Calculated properties

r2SCAN+rVV10 with HSE06 band edges gives Fm-3m CaF2(111) on P4/nmm LaCuOS(001) a valence band offset of CaF₂ with respect to LaCuOS of -5.18 eV and a conduction band offset of CaF₂ with respect to LaCuOS of 1.46 eV.